Calculated properties

Crystal  Symmetry  Theory  Electronic part of the relative permittivity at the r²SCAN level
RbPH2S4  Fdd2  DFT (r2SCAN)  3.34
KTl₂GaF₆  Fm3̄m  DFT (r2SCAN)  2.74
MgIn₂Cl₄  I4/mmm  DFT (r2SCAN)  4.03
S3O8  P1  DFT (r2SCAN)  2.39
Ba₂NI  R3̄m  DFT (r2SCAN)  5.44
CdSiP₂ chalcopyrite  -  DFT (r2SCAN)  9.59
SnPO₃F  P1  DFT (r2SCAN)  2.75
LuScAl₂O₆  Pmc2₁  DFT (r2SCAN)  3.98
CsSbS₂  C2/c  DFT (r2SCAN)  4.34
NaIF₄  I4/mcm  DFT (r2SCAN)  2.48
ordered CsBr₀.₅Cl₂.₅  P2/m  DFT (r2SCAN)  3.31
SrAl4O7  C2/c  DFT (r2SCAN)  2.66
TlSCN  Pbcm  DFT (r2SCAN)  4.43
tetragonal double perovskite Ba₂YTaO₆  -  DFT (r2SCAN)  4.27
CsMgP  P4/nmm  DFT (r2SCAN)  5.89
RaZrO₃  Pm3̄m  DFT (r2SCAN)  4.56
Hg₂GeO₄  Fddd  DFT (r2SCAN)  4.60
PbCdGeS4  I-4  DFT (r2SCAN)  7.37
BaSn3S4  R3m  DFT (r2SCAN)  7.97
La₂GeF₂  P3̄m1  DFT (r2SCAN)  9.82
LiSbSi₂O₆  C2/c  DFT (r2SCAN)  3.35
K₂CuAs  Cmcm  DFT (r2SCAN)  5.99
PbFCl-type LaSF  -  DFT (r2SCAN)  5.20
Hg₂WO₄  C2/c  DFT (r2SCAN)  5.66
Bi₂O₂S  Pnnm  DFT (r2SCAN)  9.23
ThNI  P4/nmm  DFT (r2SCAN)  5.75
LuHO  F4̄3m  DFT (r2SCAN)  4.61
Cs₂SnICl₃  Aem2  DFT (r2SCAN)  3.75
K₂GeAs₂  Ibam  DFT (r2SCAN)  6.13
CaSiN₂  I4̄2d  DFT (r2SCAN)  4.65
Na₂MgSiO₄  Pna2₁  DFT (r2SCAN)  2.41
CaSnSe₂  R3̄m  DFT (r2SCAN)  8.76